DFT results

wurtzite GaN, Au interstitial defect, net spin 0 μB at charge +1 and 1 μB at charge 0, in a metastable form at charge +1
functional: DD-r²SCAN
remark: one vibration describes it poorly; such values missed their lab check
Huang Rhys factor (charge +1, from the geometry of charge 0): 54
effective phonon energy (charge +1, along the +1/0 configuration coordinate): 15 meV
effective phonon energy (charge 0, along the +1/0 configuration coordinate): 21 meV
emission width at 0 K (hole capture at charge 0): 0.35 eV